DFT results

dimagnesium titanate in C2/m; SCAN+rVV10; calculated band gap 3.10 eV